With r²SCAN + SOC, we obtain for chalcopyrite cadmium silicon phosphide an intrinsic Seebeck coefficient at 900 K with DOS scattering of -774 uV/K.
With HSE06 + SOC, we obtain for wurtzite GeSi (P63mc) an intrinsic Seebeck coefficient at 600 K with DOS scattering of 617 uV/K and an intrinsic Seebeck coefficient at 900 K with DOS scattering of 393 uV/K.
With r²SCAN + SOC, we obtain for GaGeTe (R-3m) (remark: The undoped crystal's own electrons and holes change the coefficient by 10 μV/K or more up to 10¹⁸ per cm³ at 600 K and up to 10¹⁹ at 900 K, and the second set's often at heavier doping and lower temperature too. Those values, of which some even have their sign reversed, hang on the gap, and on giving electrons and holes the same relaxation time. r2SCAN usually makes a gap too narrow. HSE06 gives these bands a gap of 0.80 eV) an intrinsic Seebeck coefficient at 300 K with DOS scattering of 498 uV/K, an intrinsic Seebeck coefficient at 600 K with DOS scattering of 268 uV/K and an intrinsic Seebeck coefficient at 900 K with DOS scattering of 164 uV/K.
Calculations on CaRh2Si2 (I4/mmm, #139) with r²SCAN + SOC (remark: The undoped crystal's own electrons and holes change the coefficient by 10 μV/K or more up to 10²¹ per cm³ at 300 K, up to 10²¹ at 600 K and up to 10²¹ at 900 K, and the second set's often at heavier doping and lower temperature too. Those values hang on the overlap, and on giving electrons and holes the same relaxation time. HSE06 gives these bands no gap) yield an intrinsic Seebeck coefficient at 300 K with DOS scattering of 5 uV/K, an intrinsic Seebeck coefficient at 600 K with DOS scattering of 8 uV/K and an intrinsic Seebeck coefficient at 900 K with DOS scattering of 9 uV/K.